Computed values

Task: estimate the DD-r2SCAN result for a substitutional manganese impurity at the aluminum site in wurtzite aluminum nitride (overall spin moment 4 μB when the defect charge is 0, 5 μB when it is -1).
Answer: total mass-weighted distortion ΔQ (0/-1) 1.17 amu^½ Å and maximum ionic displacement between the 0 and -1 charge states 0.20 Å

Task: estimate the DD-r2SCAN result for a substitutional fluorine impurity at the oxygen site in sinoite (disilicon dinitride oxide) (overall spin moment 0 μB when the defect charge is +1, 1 μB when it is 0) (remark: one charge is never the lowest (negative U)).
Answer: total mass-weighted distortion ΔQ (+1/0) 5.59 amu^½ Å and maximum ionic displacement between the +1 and 0 charge states 0.97 Å

Q: What does DD-r2SCAN give for a defect pair of an oxygen vacancy and a substitutional carbon impurity at the oxygen site in corundum (alumina) (net magnetization 1 μB (q = -1), 0 μB (q = -2), metastable geometry for q = -2)?
A: The total mass-weighted distortion ΔQ (-1/-2) is 2.15 amu^½ Å and the maximum ionic displacement between the -1 and -2 charge states is 0.29 Å.

Task: estimate the HISS result for a substitutional molybdenum impurity at the tin site in cassiterite (tin dioxide) (overall spin moment 0 μB when the defect charge is +2, 1 μB when it is +1).
Answer: total mass-weighted distortion ΔQ (+2/+1) 2.07 amu^½ Å and maximum ionic displacement between the +2 and +1 charge states 0.12 Å

Q: What does r2SCAN give for a defect pair of substitutional bismuth and substitutional bismuth in diamond cubic silicon (overall spin moment 0 μB when the defect charge is +2, 1 μB when it is +1) (remark: one charge is never the lowest (negative U); the pair isn't bound at some charges; depends on the cell's size)?
A: The total mass-weighted distortion ΔQ (+2/+1) is 0.38 amu^½ Å and the maximum ionic displacement between the +2 and +1 charge states is 0.01 Å.

Q: What does DD-r2SCAN give for a defect pair of a hydrogen interstitial defect and a substitutional nitrogen impurity at the oxygen site in wurtzite zinc oxide (space group P6_3mc) (net magnetization 1 μB (q = +1), 0 μB (q = 0), metastable geometry for q = +1)?
A: The total mass-weighted distortion ΔQ (+1/0) is 6.50 amu^½ Å and the maximum ionic displacement between the +1 and 0 charge states is 1.03 Å.

Q: What does HISS give for a substitutional carbon impurity at the oxygen site in baddeleyite (zirconia) (O site in a shell of 4 Zr, mean radius 2.21 Å, charge states 0 and -1 with net moments of 0 μB and 1 μB respectively, the 0 state being metastable) (remark: one charge is never the lowest (negative U))?
A: The total mass-weighted distortion ΔQ (0/-1) is 5.98 amu^½ Å and the maximum ionic displacement between the 0 and -1 charge states is 0.96 Å.

Q: What does DD-r2SCAN give for a defect pair of a fluorine interstitial defect and a substitutional lithium impurity at the gallium site in wurtzite gallium nitride (overall spin moment 0 μB when the defect charge is +1, 1 μB when it is 0) (remark: the same atoms are lower as another defect; the spin is unsure; may be a broken-symmetry spin state)?
A: The total mass-weighted distortion ΔQ (+1/0) is 2.80 amu^½ Å and the maximum ionic displacement between the +1 and 0 charge states is 0.43 Å.

Q: What does DD-r2SCAN give for F on O's site next to a vacancy of O in alpha-quartz SiO2 (space group P3221) (net spin 1 μB at charge +2 and 0 μB at charge +1, in a metastable form at charge +1) (remark: one charge is never the lowest (negative U); the pair isn't bound at some charges)?
A: The total mass-weighted distortion ΔQ (+2/+1) is 3.85 amu^½ Å and the maximum ionic displacement between the +2 and +1 charge states is 0.58 Å.

Task: estimate the HSE06 result for an aluminum-vacancy complex in carbon (space group Fd-3m) (overall spin moment 2 μB when the defect charge is -1, 1 μB when it is -2).
Answer: total mass-weighted distortion ΔQ (-1/-2) 0.24 amu^½ Å and maximum ionic displacement between the -1 and -2 charge states 0.02 Å

Task: estimate the r2SCAN result for a defect pair of an oxygen vacancy and a substitutional carbon impurity at the oxygen site in baddeleyite-type hafnium oxide (4-fold Hf-coordinated O site (mean distance 2.20 Å) and 3-fold Hf-coordinated O site (mean distance 2.08 Å), total magnetic moment 0 μB for q = 0 and 1 μB for q = -1).
Answer: total mass-weighted distortion ΔQ (0/-1) 3.29 amu^½ Å and maximum ionic displacement between the 0 and -1 charge states 0.16 Å

Task: estimate the DD-r2SCAN result for a defect pair of a fluorine interstitial defect and a substitutional silicon impurity at the gallium site in IGZO (space group P2/m) (ordered cations, spin moment of 2 μB in the +2 charge state and 1 μB in the +1 charge state) (remark: the same atoms are lower as another defect; the pair isn't bound at some charges).
Answer: total mass-weighted distortion ΔQ (+2/+1) 3.44 amu^½ Å and maximum ionic displacement between the +2 and +1 charge states 0.26 Å

Task: estimate the DD-r2SCAN result for a substitutional nitrogen impurity at the oxygen site in HZO (space group Pc) (O position, neighbour shell 2 Hf + 2 Zr averaging 2.19 Å, spin moment 1 μB at q = +4, 0 μB at q = +3) (remark: it has rearranged away from the named sites; one charge is never the lowest (negative U)).
Answer: total mass-weighted distortion ΔQ (+4/+3) 3.10 amu^½ Å and maximum ionic displacement between the +4 and +3 charge states 0.17 Å

Task: estimate the HSE06 result for a substitutional carbon impurity at the lanthanum site in hexagonal lanthanum oxide (space group P-3m1) (net magnetization 1 μB (q = -2), 2 μB (q = -3), metastable geometry for q = -2) (remark: one charge is never the lowest (negative U); the same atoms are lower as another defect).
Answer: total mass-weighted distortion ΔQ (-2/-3) 5.00 amu^½ Å and maximum ionic displacement between the -2 and -3 charge states 0.64 Å

Task: estimate the HISS result for a vacancy of Si in ZrSiO4 (space group I41/amd) (net spin 0 μB at charge -2 and 1 μB at charge -3, in a metastable form at charge -2) (remark: one charge is never the lowest (negative U)).
Answer: total mass-weighted distortion ΔQ (-2/-3) 6.40 amu^½ Å and maximum ionic displacement between the -2 and -3 charge states 1.20 Å

Task: estimate the DD-r2SCAN result for a substitutional osmium impurity at the cadmium site in zincblende cadmium telluride (overall spin moment 0 μB when the defect charge is +2, 1 μB when it is +1).
Answer: total mass-weighted distortion ΔQ (+2/+1) 5.33 amu^½ Å and maximum ionic displacement between the +2 and +1 charge states 0.18 Å

Task: estimate the r2SCAN result for a defect pair of a gallium vacancy and a substitutional calcium impurity at the gallium site in β-gallium oxide (4-fold O-coordinated Ga site (mean distance 1.84 Å) and 6-fold O-coordinated Ga site (mean distance 2.00 Å), total magnetic moment 1 μB for q = +1 and 2 μB for q = 0) (remark: the same atoms are lower as another defect; the spin is unsure; may be a broken-symmetry spin state).
Answer: total mass-weighted distortion ΔQ (+1/0) 2.67 amu^½ Å and maximum ionic displacement between the +1 and 0 charge states 0.36 Å

Q: What does HSE06 give for a tantalum interstitial defect in zincblende gallium arsenide (overall spin moment 2 μB when the defect charge is +1, 1 μB when it is 0)?
A: The total mass-weighted distortion ΔQ (+1/0) is 3.61 amu^½ Å and the maximum ionic displacement between the +1 and 0 charge states is 0.15 Å.

Task: estimate the r2SCAN result for a defect pair of a substitutional carbon impurity at the nitrogen site and a substitutional boron impurity at the silicon site in beta-silicon nitride (space group P6_3/m) (on N bonded to 3 Si at 1.73 Å on average, magnetization 0 μB per cell at charge 0 and 1 μB per cell at charge -1).
Answer: total mass-weighted distortion ΔQ (0/-1) 3.01 amu^½ Å and maximum ionic displacement between the 0 and -1 charge states 0.50 Å

Task: estimate the HISS result for a defect pair of substitutional bismuth and substitutional arsenic in diamond-cubic germanium (space group Fd-3m) (overall spin moment 0 μB when the defect charge is +2, 1 μB when it is +1) (remark: one charge is never the lowest (negative U); the pair isn't bound at some charges).
Answer: total mass-weighted distortion ΔQ (+2/+1) 2.84 amu^½ Å and maximum ionic displacement between the +2 and +1 charge states 0.20 Å

Q: What does DD-r2SCAN give for Au on Si's site in 3C-SiC (space group F-43m) (net spin 1 μB at charge +2 and 2 μB at charge +1)?
A: The total mass-weighted distortion ΔQ (+2/+1) is 0.66 amu^½ Å and the maximum ionic displacement between the +2 and +1 charge states is 0.05 Å.

Q: What does r2SCAN give for Mn on B's site in cubic BAs (space group F-43m) (net spin 3 μB at charge +1 and 4 μB at charge 0) (remark: may be a broken-symmetry spin state)?
A: The total mass-weighted distortion ΔQ (+1/0) is 1.17 amu^½ Å and the maximum ionic displacement between the +1 and 0 charge states is 0.05 Å.

Task: estimate the r2SCAN result for a hydrogen interstitial defect in 2H-tungsten diselenide (space group P6_3/mmc) (overall spin moment 0 μB when the defect charge is +1, 1 μB when it is 0).
Answer: total mass-weighted distortion ΔQ (+1/0) 2.33 amu^½ Å and maximum ionic displacement between the +1 and 0 charge states 0.12 Å

Task: estimate the HSE06 result for interstitial-type O defect near the interface of a monoclinic HfO2(001) layer on non-crystalline SiO2 (6.3 Å into the monoclinic HfO2 from interface 1, bonded to 3 Hf + 1 O at charge +2, bonded to 3 Hf at charge -2) (remark: one site in one model; a metastable level; this method missed its lab check; includes rebonding).
Answer: mass-weighted distortion ΔQ (+1/0) 6.0 amu^½ Å

Q: What does HSE06 give for Mg on Al's site near the interface of amorphous Al2O3 on amorphous InGa3Zn2O8 (0.0 Å into the amorphous InGa3Zn2O8 from interface 1, at a site bonded to 5 O) (remark: one site in one model; a metastable level; involves a charge at which the stack's own anions bond to each other; this method missed its lab check; includes rebonding)?
A: The mass-weighted distortion ΔQ (+1/0) is 10.3 amu^½ Å.